{"formula": "bare Mo(110)", "case": "reaction Ru(EtCp)2 → C14H17Ru* + H* (by C-H scission; Ru(EtCp)2 = bis(ethylcyclopentadienyl)ruthenium) at a full inhibitor layer of 3-hexyne (bound by hexyne → C6H9* + ½ H2; 3.3 per nm²), 1.54 nm² cell", "xc": "r²SCAN+rVV10", "remark": "an unconfirmed saddle; the inhibitors move aside, over an unknown barrier", "C–H distance between the reacting atoms in the transition state [angstrom]": 1.54, "H–Mo distance between the reacting atoms in the transition state [angstrom]": 2.06, "C–Mo distance between the reacting atoms in the transition state [angstrom]": 2.49}
{"formula": "an As dangling bond (backed by one Al, one Ga and one In) near the interface of Al2O3 on As-terminated In0.5Ga0.5As(001)", "case": "1.1 Å into the In0.5Ga0.5As from interface 1, the upper As-terminated (001) face of In0.5Ga0.5As against Al2O3, total charge 0, reaction: As• + H2 → As-H + H", "xc": "LC-ωPBE", "remark": "one path at one site in one model; the released atom ends up bonded, not free; not checked against measurements", "ΔE = E_final − E_initial [eV]": -0.59}
{"formula": "gallium silicate model compound Si(OH)3-OGa(OH)2(H2O) undergoing Si–O rupture through acidic hydrolysis with H3O⁺ in aqueous medium", "case": "explicit solvation by 3 further H2O, 1 mol dm⁻³ etchant, by an associative mechanism", "xc": "LC-ωPBE-D3(BJ)/SMD//B3LYP-D4", "remark": "this method missed its lab check; the change with temperature is unreliable; the metal has fewer neighbors than in many solids, so may react far more easily than its film; the metal may hold too few waters; forms with a further bridge, which can be much lower, were left out", "log10 of the Eyring rate constant per bond (s⁻¹) at 80 °C and 1 M etchant": 3.1, "log10 of the Eyring rate constant per bond (s⁻¹) at 160 °C and 1 M etchant": 2.7}
{"formula": "non-crystalline InGaZnO4 formed by cooling at 270 kelvin per picosecond", "case": "O atom (bonded to 2 In and 2 Ga at 1.89 to 2.45 Å), quenched sample no. 4, free of defects", "xc": "r2SCAN", "remark": "such values missed their lab check; a learned potential made the glass", "nuclear quadrupole coupling constant C_Q of ¹⁷O [MHz]": 5.21, "electric-field-gradient (EFG) asymmetry η": 0.69}
{"formula": "m-Hf0.5Zr0.5O2 (010) slab in vacuum (P21/c, 3 cation layers)", "case": "alternating Hf and Zr planes, bare surfaces", "xc": "LDA on r²SCAN+rVV10 geometries", "remark": "not checked against measurements; it may have no barrier to the lower form; only metastable", "surface energy γ (mean of both faces) [J m⁻²]": 2.3, "energy with respect to the bulk monoclinic (P21/c) phase [meV per cation]": 1268.3, "magnitude of the vacuum-level step across the film [eV]": 0.38}
{"formula": "two-atom system of uncharged C and W in free space", "case": "lowest state found, referenced to the free atoms", "xc": "scalar-relativistic PBE0", "remark": "not checked against measurements", "E_int at R = 0.2 Å [eV]": 7056.9, "E_int at R = 0.25 Å [eV]": 4296.8, "E_int at R = 0.3 Å [eV]": 2800.2, "E_int at R = 0.35 Å [eV]": 1890.1, "E_int at R = 0.4 Å [eV]": 1307.2, "E_int at R = 0.45 Å [eV]": 927.6}
{"formula": "one Mg atom on free-standing graphene with a Stone-Wales defect", "case": "at the site where it adsorbs", "xc": "r²SCAN+rVV10", "remark": "this method missed its lab check", "out-of-plane distance from the centre plane of the sheet [angstrom]": 2.00}
{"formula": "zinc-blende GaSb", "sg": "F-43m", "case": "O_{i} center, most stable configuration on the diffusion path", "xc": "PBEsol", "remark": "not checked against measurements", "lowest eigenvalue of the elastic dipole tensor in charge state 0 (positive for lattice expansion) [eV]": 2.2, "middle principal value of the elastic dipole tensor Pij at q = 0 (positive = expands the crystal) [eV]": 2.3, "largest principal value of the elastic dipole tensor in charge state 0 (positive for lattice expansion) [eV]": 8.8}